Compound  Case  Method  Remark  Initial-state chemical shift of the Ga 2p binding energy with respect to the defect-free host, averaged over 4 atoms located 3.3 Å from the center of the defect [eV]  Initial-state chemical shift of the gallium 2p binding energy for one atom 4.4 Å from the centre of the defect, referenced to the perfect lattice [eV]  Initial-state chemical shift of the Ga 2p binding energy with respect to the defect-free host, averaged over 3 atoms located 5.1 Å from the center of the defect [eV]  Initial-state chemical shift of the Ga 2p binding energy with respect to the defect-free host, averaged over 2 atoms located 5.9 Å from the center of the defect [eV]
GaAs  interstitial Li adjacent to Mg replacing Ga, charge 0  DFT (r2SCAN)  such values missed their lab check, which had only other elements; one k-point can split like atoms by about 0.3 eV  0.06  0.15  -0.12  0.15